DFT results

fergusonite LuNbO4 (C2/c), -1% biaxial strain in the (001) plane; r2SCAN; energy relative to the unstrained cell: 1.730 meV/atom; mean in-plane stress, positive in tension: -2.350 GPa
Ca4GaSn (P4/mmm); PBEsol (remark: doubtful); resistivity at 300 K: 85.2 μΩ cm